Calculations on CaCl5KRb2 (Immm) with r2SCAN+rVV10 yield a calculated min. direct gap of 4.96 eV.
Calculations on SrCuPS4 (I-4) with r2SCAN+rVV10 yield a calculated min. direct gap of 2.25 eV.
Calculations on YAuO3 (P21/m) with HSE06 yield a calculated min. direct gap of 2.75 eV, a bandgap calculated with spin–orbit coupling (SOC) of 2.77 eV and a calculated minimum direct band gap with spin-orbit coupling of 2.86 eV.
With HSE06, we obtain for Ba2P7I (P21/m) a calculated min. direct gap of 2.55 eV, a bandgap calculated with spin–orbit coupling (SOC) of 2.31 eV and a calculated minimum direct band gap with spin-orbit coupling of 2.55 eV.
With HSE06, we obtain for MoO(PO4) (P4/n) a calculated min. direct gap of 2.76 eV.
Calculations on Cl6CuIrRb (C2) with HSE06 yield a calculated min. direct gap of 1.80 eV and a bandgap calculated with spin–orbit coupling (SOC) of 1.68 eV.
With HSE06, we obtain for S3SiY (P2_1/c) a calculated min. direct gap of 3.31 eV and a bandgap calculated with spin–orbit coupling (SOC) of 3.05 eV.
Calculations on CrIn2O8Pu (Cmmm) with HSE06 yield a calculated min. direct gap of 1.99 eV.
With HSE06, we obtain for DyHI2 (R3m) (remark: 4f levels left out) a calculated min. direct gap of 3.96 eV, a bandgap calculated with spin–orbit coupling (SOC) of 3.49 eV and a calculated minimum direct band gap with spin-orbit coupling of 3.78 eV.
With HSE06, we obtain for Cs2KSb2 (C2/c) a calculated min. direct gap of 0.41 eV.
Calculations on AsCsK2 (Fm-3m) with HSE06 yield a calculated min. direct gap of 1.73 eV and a bandgap calculated with spin–orbit coupling (SOC) of 1.66 eV.
Calculations on HgSe2Zn (P-4m2) with HSE06 yield a calculated min. direct gap of 0.91 eV, a bandgap calculated with spin–orbit coupling (SOC) of 0.78 eV and a calculated minimum direct band gap with spin-orbit coupling of 0.78 eV.
Calculations on Br2S2Sn3 (C2/m) with r2SCAN+rVV10 yield a calculated min. direct gap of 1.40 eV and a bandgap calculated with spin–orbit coupling (SOC) of 1.00 eV.
With HSE06, we obtain for Ce2LaLiN4 (Cmcm) a calculated min. direct gap of 2.03 eV and a bandgap calculated with spin–orbit coupling (SOC) of 1.70 eV.
With r2SCAN+rVV10, we obtain for TcIBr3 (Cc) a calculated min. direct gap of 1.18 eV and a bandgap calculated with spin–orbit coupling (SOC) of 1.02 eV.
With HSE06, we obtain for K3AlO3 (C2/m) a calculated min. direct gap of 4.62 eV and a bandgap calculated with spin–orbit coupling (SOC) of 4.60 eV.
With HSE06, we obtain for AlCdF6Tl (Imma) a calculated min. direct gap of 6.06 eV, a bandgap calculated with spin–orbit coupling (SOC) of 5.91 eV and a calculated minimum direct band gap with spin-orbit coupling of 5.95 eV.
Calculations on RbTaS3 (P21/m) with HSE06 yield a calculated min. direct gap of 1.58 eV, a bandgap calculated with spin–orbit coupling (SOC) of 1.52 eV and a calculated minimum direct band gap with spin-orbit coupling of 1.59 eV.
Calculations on Cu2O5Y2 (C2/m) with HSE06 yield a calculated min. direct gap of 3.46 eV.
With HSE06, we obtain for Br7Mg2Tl3 (Cmmm) a calculated min. direct gap of 4.11 eV, a bandgap calculated with spin–orbit coupling (SOC) of 3.60 eV and a calculated minimum direct band gap with spin-orbit coupling of 3.84 eV.
Calculations on BaCsF6Hg (Imma) with HSE06 yield a calculated min. direct gap of 2.28 eV and a bandgap calculated with spin–orbit coupling (SOC) of 2.22 eV.
Calculations on K3MgNi2F9 (P-3m1) with r2SCAN+U yield a calculated min. direct gap of 5.37 eV.
Calculations on W2MoTe4Se2 (P3m1) with HSE06 yield a calculated min. direct gap of 0.74 eV, a bandgap calculated with spin–orbit coupling (SOC) of 0.41 eV and a calculated minimum direct band gap with spin-orbit coupling of 0.41 eV.
Calculations on Br6CuMnRb2 (I4/mmm) with HSE06 yield a calculated min. direct gap of 1.15 eV.